1. AsH3 on clean β-Ga2O3(010), 0.73 intact molecules per nm²: r2SCAN+rVV10 (remark: the surface is metastable, as it has a lower form; at best metastable, as a reacted form is lower in r2SCAN+rVV10) shortest bond length between an As atom of the adsorbate and an Ga atom of the surface 2.52 angstrom, largest As-H bond length change upon adsorption -0.027 angstrom